Calculated properties

HfTaAg [P4/nmm, #129] | MACE-MPA-0 (machine-learned potential) | average volume per atom 19.1 Å3/atom